When Pb₃SeTe₂ [C2/m, no. 12] (C2/m order) is calculated with GFN1-xTB (tight binding), the energy relative to the Immm order is -11.25 meV/atom. We ran revTPSS on Sn₃GeO₈ [Pmm2, no. 25] (remark: doubtful: it includes the strain energy of another functional's geometry) and found that its energy relative to the Immm order is 6.346 meV/atom. We ran revPBE on GeSi₃O₈ [Cmmm, no. 65] (remark: doubtful: it includes the strain energy of another functional's geometry) and found that its energy relative to the Immm order is -3.196 meV/atom. When Mg2ZnO3 [C2/c] is calculated with MACE-MPA-0 (machine-learned potential), the energy relative to the Immm order is -1.800 meV/atom.